DFT results

Q: What does DFT-r2SCAN give for tetragonal Ni9TaTi2 (P4/mmm, no. 123)?
A: The formation energy per atom is -0.35 eV atom⁻¹.

Q: What does DFT-r2SCAN give for orthorhombic InAu6Pt (Amm2, no. 38)?
A: The L* value is 84, the CIELAB a* is 2, the CIELAB b* (+ yellow, − blue) is 10 and the chroma C* is 10.

Q: What does DFT-r2SCAN give for orthorhombic InRhEu (Pnma, no. 62)?
A: The G is 25.3 GPa, the elastic modulus is 68.5 GPa, the Poisson's ratio is 0.35, the calculated density is 9.08 g/cm3, the K is 77.5 GPa and the universal anisotropy is 0.48.

Q: What does r²SCAN+rVV10 give for triclinic C12H9ClN2O2Ru (P-1, no. 2)?
A: The splitting of the top two valence bands is 0.00 eV.

Q: What does r²SCAN+U give for monoclinic TaAm2CeO6 (P21/c, no. 14)?
A: The average Bader charge of Ce is 2.01 e, the average Bader charge of Am is 1.63 e, the average Bader charge of Ta is 2.94 e and the average Bader charge of O is -1.37 e.

Task: estimate the DFT-r2SCAN result for ascharite (Mg2B2O6H2).
Answer: elastic modulus c11 152 GPa, elastic modulus c12 51.5 GPa, elastic modulus c13 44.7 GPa, elastic modulus c22 231 GPa, elastic modulus c23 75.5 GPa and elastic modulus c33 294 GPa

Task: estimate the DFT-r2SCAN result for Tl4Sc3US8 (R-3m).
Answer: net magnetization 0.00 μB per atom

Task: estimate the DFT-r2SCAN result for CaAu7Zn5 (Imm2).
Answer: n(Au 5d) per atom summed over filled states 9.8, barycentre of the filled part of the Au 5d band referenced to the Fermi energy -4.77 eV, n(Zn 3d) per atom summed over filled states 10 and barycentre of the filled part of the Zn 3d band referenced to the Fermi energy -7.82 eV